Computed values

Q: What does r²SCAN+U give for Li₂CuO₂ (Immm, no. 71)?
A: The ⟨q_Bader⟩(Li) is 0.88 e, the ⟨q_Bader⟩(Cu) is 1.05 e and the ⟨q_Bader⟩(O) is -1.41 e.

Task: estimate the r2SCAN result for CaZr₂Pt₂ (I4/mmm, no. 139).
Answer: ⟨q_Bader⟩(Ca) 1.39 e, ⟨q_Bader⟩(Zr) 1.50 e and ⟨q_Bader⟩(Pt) -2.20 e

Q: What does r2SCAN give for EuMg₂Cu₉ (P6₃/mmc, no. 194)?
A: The ⟨q_Bader⟩(Eu) is 1.29 e, the ⟨q_Bader⟩(Mg) is 1.55 e and the ⟨q_Bader⟩(Cu) is -0.49 e.

Q: What does r2SCAN give for MgRhCu2 (F-43m)?
A: The ⟨q_Bader⟩(Mg) is 1.58 e, the ⟨q_Bader⟩(Rh) is -1.11 e and the ⟨q_Bader⟩(Cu) is -0.24 e.